Task: estimate the r²SCAN result for La3Cu3Sb4 [I-43d].
Answer: mean atomic volume 24.2 Å^3/atom

Task: estimate the r²SCAN result for CsZr2V3O12 [#198].
Answer: mean atomic volume 17.5 Å^3/atom

Q: What does r²SCAN give for Ti2RuIr2Ge2 [#160]?
A: The mean atomic volume is 15.4 Å^3/atom.

Q: What does r²SCANh give for FrRb11(OCN)11(SCN) [#1]?
A: The mean atomic volume is 19.0 Å^3/atom.

Q: What does r²SCAN give for Si27O52 [C2]?
A: The mean atomic volume is 12.7 Å^3/atom.

Q: What does r²SCAN+U+rVV10 give for Cu3O2(BO3) [#14]?
A: The mean atomic volume is 9.8 Å^3/atom.

Q: What does PBEsol give for Ta2CdC [#166]?
A: The mean atomic volume is 15.2 Å^3/atom.

Task: estimate the HSEsol result for BPH [#8].
Answer: mean atomic volume 11.1 Å^3/atom

Q: What does r²SCAN give for ScTaW2C4 [#166]?
A: The mean atomic volume is 10.9 Å^3/atom.

Task: estimate the r²SCAN result for Mg2AuI5 [#12].
Answer: mean atomic volume 37.5 Å^3/atom

Q: What does r²SCAN give for TiVRe10N6 [#187]?
A: The mean atomic volume is 11.2 Å^3/atom.

Task: estimate the r²SCAN+rVV10 result for Ag2WS4 [#121] (non-spin-polarized).
Answer: mean atomic volume 23.9 Å^3/atom